DFT results

Compound & Symmetry & Theory & Result \\
\hline
hexagonal CaLa3Rh2Si6 & P6/mmm, No. 191 & r²SCAN & Si 3p electron count per atom (filled states) 3.0; occupied Si 3p band center relative to the Fermi level -3.03 eV \\
tetragonal KSbBr2F4 & P4_2/m, No. 84 & r²SCAN & Br 4p electron count per atom (filled states) 5.3; centre of gravity of the occupied Br 4p states with respect to the top of the valence band -0.75 eV; F 2p electron count per atom (filled states) 5.6; centre of gravity of the occupied F 2p states with respect to the top of the valence band -3.33 eV \\
hexagonal Pd6Ge2Sb & P-62m, No. 189 & r²SCAN & Sb 5s electron count per atom (filled states) 1.5; occupied Sb 5s band center relative to the Fermi level -10.69 eV; Sb 5p electron count per atom (filled states) 3.3; occupied Sb 5p band center relative to the Fermi level -4.90 eV \\
rhombohedral K3Y3USe8 & R-3m, No. 166 & r2SCAN+rVV10 & Se 4p electron count per atom (filled states) 4.8; centre of gravity of the occupied Se 4p states with respect to the top of the valence band -2.29 eV \\
C7H3NF2 & P-1 & r2SCAN+rVV10 & F 2p electron count per atom (filled states) 5.3; centre of gravity of the occupied F 2p states with respect to the top of the valence band -5.67 eV \\
orthorhombic FeNi4Ir & Cmmm, No. 65 & r²SCAN & Fe 3d electron count per atom (filled states) 6.5; occupied Fe 3d band center relative to the Fermi level -3.60 eV; Ni 3d electron count per atom (filled states) 8.8; occupied Ni 3d band center relative to the Fermi level -2.25 eV; Ir 5d electron count per atom (filled states) 8.2; occupied Ir 5d band center relative to the Fermi level -3.39 eV \\
KNaSmNbO5 & P4/nmm & r²SCAN & O 2p electron count per atom (filled states) 5.0; centre of gravity of the occupied O 2p states with respect to the top of the valence band -1.98 eV \\
tetragonal Mn2Co2Ni2InGa & P-4m2, No. 115 & r²SCAN & Ga 4p electron count per atom (filled states) 2.8; occupied Ga 4p band center relative to the Fermi level -3.73 eV \\